Computed values

YAG (Y3Al5O12) [Ia-3d], C on Y's site / r2SCAN meta-GGA / shortest C–O separation, defect charge -2 1.34 Å / C dopant offset from the lattice site at q = -2 1.24 Å / shortest C–O separation, defect charge -3 1.51 Å / C dopant offset from the lattice site at q = -3 1.19 Å
HfZrO4 [Cmmm], C on Zr's site / HSE06 hybrid DFT / shortest C–O separation, defect charge +4 1.29 Å / C dopant offset from the lattice site at q = +4 1.21 Å / shortest C–O separation, defect charge 0 1.29 Å / C dopant offset from the lattice site at q = 0 1.22 Å / shortest C–O separation, defect charge -2 1.18 Å / C dopant offset from the lattice site at q = -2 0.70 Å